r2SCAN predicts that ZnZr$_{2}$Si$_{2}$ [C2/m] has a resistivity–mean free path product along the worst axis of 49.7 ×10⁻¹⁶ Ω m². r²SCAN + SOC gives ZnBa$_{2}$S$_{2}$F$_{2}$ [P-4m2] a SOC-corrected r2SCAN band gap of 2.64 eV. r2SCAN predicts that BiK$_{3}$F$_{8}$ [C2/c] has a calculated E$_{gap}$ of 2.83 eV. r2SCAN gives orthorhombic ZnSnN2 [Pna21] a conduction-band effective mass along c of 0.080 m0, a m$_{e}$*[010] of 0.084 m0 and a m$_{e}$* along a of 0.086 m0.